Simulation summary

[r²SCAN+rVV10] 4-formula-unit SrTiO3 perovskite supercell with 1 La substituted for Sr and 1 Al for Ti, most stable configuration found, (111)-oriented film, 0% in-plane biaxial strain, P1 symmetry (remark: not checked against measurements; for one orientation of the dopants): strain energy E_strain relative to the zero-stress cell = 0.6 meV per formula unit, mean in-plane stress (positive for tension) = -0.1 GPa
[ωB97M-V/SMD//B3LYP-D4] first transition state in the aqueous cleavage of the Si-O bond of Si(OSiH3)2(OH)-OSiH3 (a cluster model of SiO2) by F⁻ with NH4⁺, 3 further explicit waters, etchant at 1 mol/L, its parts already together, associative path; at this point: Si-F forms: Si–O(leaving group) Wiberg bond index = 0.70, intrinsic atomic orbital (IAO) charge on the Si center = 1.89 e, IAO charge q(O) of the leaving atom = -1.01 e, Wiberg bond index of the forming Si–F bond = 0.20
[ωB97M-V/SMD//B3LYP-D4] aqueous cleavage of the Si-O bond of Si(OSi(OH)3)2(OH)-OSi(OH)3 (a cluster model of SiO2) by acid hydrolysis with H3O⁺, 1 M etchant, 3 more waters treated explicitly, associative channel (remark: this method missed its lab check; probably too high, as the hydronium must stay beside the bond): relative electronic energy of the product complex (separated reactants set to zero) = -30.3 kJ mol⁻¹
[HSE06 on r²SCAN+rVV10 geometries] suspended 12-cation-layer-thick TiO2 membrane cut parallel to the (110) plane of anatase (I41/amd), no adsorbates (remark: not checked against measurements; the k-mesh can miss a band edge): average ionization potential of the two surfaces = 8.00 eV, electron affinity averaged over both surfaces = 4.12 eV, calculated band gap (counting any surface states) = 3.87 eV
[DD-PBE0 on HSE06 geometries] wurtzite zinc oxide, (N(O) + Cu(Zn)) complex, charge +2, spin 1, about Cs symmetry, nucleus: Cu with 2 O at 1.85 Å and 1 N at 1.87 Å, part of the defect, 1.87 Å from the atom with the most spin (remark: transition-metal guests' couplings missed their lab check; much of the isotropic part may be the PAW potential's error; the orbital term is left out, and may be large): A_iso(⁶³Cu) = -240 MHz
[scalar-relativistic r²SCAN] an isolated pair of neutral Sb and Bi atoms, lowest electronic state found, spin-unrestricted: S² expectation value at an internuclear distance of 0.4 Å = 6.01, S² expectation value at an internuclear distance of 0.45 Å = 2.01, S² expectation value at an internuclear distance of 0.5 Å = 0.00, S² expectation value at an internuclear distance of 0.6 Å = 6.01, S² expectation value at an internuclear distance of 0.7 Å = 2.01, S² expectation value at an internuclear distance of 0.8 Å = 6.01
[r2SCAN] zinc-blende aluminum phosphide in F-43m, Cr(i) center: Cr–P nearest-neighbour bond length for charge +2 = 2.37 Å
[optB88-vdW//rev-vdW-DF2] Al(CH3)* dissociation into Al* and CH3* on Mo(321) (remark: the same calculation in rev-vdW-DF2 missed its lab check): Ea from the adsorbed reactant = 0.16 eV
[rev-vdW-DF2 with HSE06 band edges] ZnTe in F-43m, Hf on Zn's site, with the pure elements as reservoirs (remark: not checked against measurements): formation energy ΔEf with the Fermi level at the center of the bandgap = 1.73 eV, defect charge state q (EF at midgap) = 1 e
[PBEsol + Landauer transport] C11b MoSi2 (112)[1-10] symmetric tilt GB with Zn on Mo sites, segregant areal density 2.44 nm^-2 (remark: the same calculation in r2SCAN missed its lab check on pure metals' clean boundaries; may not be converged; sensitive to the cell, as the crystal has few channels): increase in resistance-area product over the clean boundary = -5.7 fΩ m², RA product = 8.04 fΩ m², mean electron reflection probability = 53.7 %, area-normalized Landauer conductance = 0.06680 ×10¹⁵ S/m²
[rev-vdW-DF2] Ni2Si in Pnma, (101) surface, outer planes as cut: Ni/Si/Si/Ni at depths of 0.0/0.3/1.1/1.3 Å, axes: 5.0 × 3.7 × 7.0 Å (remark: not checked against measurements): surface energy σ (at mid-range chemical potentials) = 2.26 J/m2, surface energy σ (Si-poor limit) = 2.37 J/m2, surface energy σ (Si-rich limit) = 2.16 J/m2
[PBEsol ΔSCF on HSE06 geometries] amorphous Al2O3 on amorphous In3GaZn2O8, O atom (bonded to 3 Al at 1.77 to 1.97 Å; 2.8 Å from the defect's centre; 2.6 Å into the amorphous Al2O3 from the interface) at an O vacancy (charge 0; 4.2 Å into the amorphous Al2O3 from the interface) in a stack (remark: atoms' shifts narrowly missed their lab check; one small model of the interface): defect-induced shift in the O 1s binding energy of the same atom = 1.22 eV, O 1s initial-state shift referenced to the same atom without the defect = 1.32 eV, final-state term of ΔEB(O 1s) relative to the same atom in the defect-free model = -0.10 eV
[transition-state theory on r²SCAN+rVV10] bare WC(0001), ending in W, MoCl5 adsorbed, supercell area of 0.88 nm² (remark: not checked against measurements; a lower, reacted state exists; the adsorbed molecule has a nearly broken bond): Arrhenius parameter Ea of molecular desorption at 250 °C = 6.37 eV, lg(A/s⁻¹) for desorption of the undissociated molecule, T = 250 °C = 18.8, log10 of the molecular desorption rate constant in s⁻¹ at 150 °C = -57.1, log10 of the molecular desorption rate constant in s⁻¹ at 250 °C = -42.5, log10 of the molecular desorption rate constant in s⁻¹ at 350 °C = -32.7, log10 of the molecular desorption rate constant in s⁻¹ at 450 °C = -25.6
[PBE0-D3(BJ)] the gas-phase reaction Rh(MeCp)(C2H4)2 + NH3 → Rh(NH2)(C2H4)2 + MeCpH (remark: not checked against measurements): reaction enthalpy at 298 K = 204.5 kJ mol⁻¹, ΔS_rxn at 298 K and 1 bar = 44 J/(mol K)
[RPBE//rev-vdW-DF2] ligand detachment step Al(N(CH3)2)2Cl(ad) → Al(N(CH3)2)Cl(ad) + N(CH3)2(ad) on the Al-terminated gamma-TiAl(110) slab: Ea from the adsorbed reactant = 0.82 eV, apparent activation energy relative to the gas-phase reactant = -0.59 eV
[r2SCAN] a-In–Ga–Zn–O with cation ratio In:Ga:Zn = 5:1:3, O atom (bonded to 3 In and 1 Zn; 3.21 Å from the defect) at an O vacancy holding one H (charge +1; as H on metal; the missing O was bonded to 2 In and 1 Zn; nearest metals In at 2.1 Å, In at 2.1 Å, Zn at 2.2 Å, In at 3.2 Å and Zn at 3.2 Å) (remark: not checked against measurements; a learned potential made the glass; without the cell's charged background, about 0.2 eV higher per unit of positive charge; with the core hole its sign may differ): ΔEB(O 1s, initial state) with respect to the pristine-film O average = -0.07 eV, initial-state chemical shift of the O 1s XPS binding energy from the same atom's defect-free value = 0.06 eV
[ωB97M-V//ωB97X-D3(BJ)] gaseous thd, name: the neutral radical of the 2,2,6,6-tetramethyl-3,5-heptanedionato ligand (remark: not checked against measurements): vertical ionization potential = 9.30 eV, adiabatic ionization potential with rearrangement of the cation = 6.04 eV, EA (vertical) = 2.33 eV, vertical detachment energy of the anion = 3.12 eV
[optB88-vdW//r²SCAN+rVV10] bare TiN(100), MoCl5 adsorbed on a full inhibitor layer of butanal (bound by butanal → C4H7O* + ½ H2; 5.6 per nm²), 1.78 nm² cell (remark: not checked against measurements; the adsorbed precursor is ionized, so this holds only at about one per cell): molecular adsorption energy (negative if bound) = -1.42 eV
[ωB97M-V//ωB97X-D3(BJ)] the gas-phase reaction WCl5 + SiH(NH2)3 → WHCl4 + SiCl(NH2)3, second reactant: a molecular model of a hydride on nitride; surface modeled: silicon nitride (remark: not checked against measurements; another of the model's groups binds in the highest saddle, which may lie too low; strong spin-orbit coupling is left out): activation enthalpy at 298 K relative to the separated reactants on the doublet surface = 3.5 kJ mol⁻¹
[r²SCAN+rVV10 on r²SCAN geometries] Mo_i in a-SiCN:H ([H] = 39 at.%), defect charge +3, EF at mid-gap, mean over cells (lowest-energy site in each) (remark: not checked against measurements; the glass is a bond-switching model; the glass settled further in some cells): solution energy referenced to bulk Mo = 7.58 eV, solution energy with a gas-phase Mo atom as reference = 1.60 eV
[PBE0-D3(BJ)/SMD//B3LYP-D4] OH⁻ attack on a Si(OH)2F-OSi(OH)3 cluster representing SiO2 with Si–O bond rupture in aqueous medium, 1 further explicit water, etchant at 1 mol/L, associative path (remark: this method missed its lab check; the change with temperature is unreliable; with so few waters the separated reactants lie too high, so the etchant seems too reactive): log₁₀(k_TST/s⁻¹) per bond (80 °C, [etchant] = 1 M) = 6.1
[r²SCAN+rVV10] greenockite (cadmium sulfide), Si(i) center (remark: the spin is unsure; a lower state may be missing): number of unpaired electrons in the +2 charge state = 0.0, number of unpaired electrons in the +1 charge state = 1, number of unpaired electrons in the 0 charge state = 0.0, m_loc(Si), q = +1, PAW-sphere projection = 0.19 μ_B
[r²SCAN on r²SCAN+rVV10 geometries] bare bixbyite In2O3(111), surface In atom (bonded to 5 O, and to S of the adsorbate; 0.8 Å below the adsorbate-free surface's top heavy atom; one of 2 alike) beside reacted EtSH (split into C2H5S (on In) and H (on O)), coverage 0.56 per nm² (remark: other products may be lower): In Bader charge (ground state) = 1.85 e, final-state partial charge on In from Bader analysis, including the charge of the core hole = 2.24 e, CLS_max − CLS_min for In 3d5/2 over like atoms (initial state) = 0.06 eV
[r²SCAN+rVV10] 2×1-reconstructed clean Si(001) surface at +1.5% biaxial in-plane strain, reaction Te (adatom) + Si (top layer) → Te (top layer) + Si (adatom) (an adatom's exchange into the top layer), surface supercell of 2.44 nm² (remark: not checked against measurements; a bare dimer is flat rather than buckled in some state; a lower path may exist; a structure isn't fully relaxed; on this stretched face a flat dimer may be lower): forward activation energy = 2.40 eV, reverse reaction barrier = 1.48 eV